Calculated properties

Within HSE06, Na3Fe5O9 (C2/c) is found to have a computed direct band gap of 3.66 eV, a density ρ of 3.81 g/cm³ and a decomposition energy ΔE_d (compound minus competing phases) of 7 meV/atom.

Within HSE06, La3N2Cl3 (Cmcm) is found to have a computed direct band gap of 3.02 eV and a bandgap calculated with spin–orbit coupling (SOC) of 2.98 eV.

Within HSE06+D3, Ag2GeTe2Se (Cmc21) is found to have a computed direct band gap of 0.89 eV, a bandgap calculated with spin–orbit coupling (SOC) of 0.68 eV, a density ρ of 6.18 g/cm³ and a decomposition energy ΔE_d (compound minus competing phases) of 69 meV/atom.

Within r²SCAN+rVV10, BaZn2Sb2 (Pnma) is found to have a computed direct band gap of 0.08 eV and a bandgap calculated with spin–orbit coupling (SOC) of 0.00 eV.

Within HSE06, KSbO3 (Fd-3m) is found to have a computed direct band gap of 3.49 eV and a bandgap calculated with spin–orbit coupling (SOC) of 3.22 eV.

Cu3TaSe2S2 (Cmm2) was studied in HSEsol, where its computed direct band gap equals 3.19 eV, its bandgap calculated with spin–orbit coupling (SOC) equals 2.57 eV, its density ρ equals 5.72 g/cm³ and its decomposition energy ΔE_d (compound minus competing phases) equals -2 meV/atom.

Within HSE06, ZnMnSi2O6 (C2/c) is found to have a computed direct band gap of 3.98 eV, a density ρ of 3.87 g/cm³ and a decomposition energy ΔE_d (compound minus competing phases) of 21 meV/atom.

Within HSE06, Ca4BiBr5 (C2/m) is found to have a computed direct band gap of 1.85 eV and a bandgap calculated with spin–orbit coupling (SOC) of 1.59 eV.

UCl4F (I4/m) was studied in HSE06, where its computed direct band gap equals 3.64 eV and its bandgap calculated with spin–orbit coupling (SOC) equals 3.24 eV.

zinc-blende GaN (F-43m) was studied in HSE06, where its computed direct band gap equals 3.00 eV. In the lab, it shows a band gap of 3.3 eV (zincblende, low temperature).

Within HSE06, Ba2InSbO6 (Fm-3m) is found to have a computed direct band gap of 2.62 eV.

Within HSE06, Ba2Nb2O7 (C2/m) is found to have a computed direct band gap of 5.87 eV, a density ρ of 4.22 g/cm³ and a decomposition energy ΔE_d (compound minus competing phases) of 44 meV/atom.